{"formula": "Au2Ge4Sr3", "sg": "No. 12", "xc": "r²SCAN", "D(EF) [per eV per atom]": 0.37}
{"formula": "C15 LaRh2", "sg": "Fd-3m", "xc": "r²SCAN", "D(EF) [per eV per atom]": 0.41}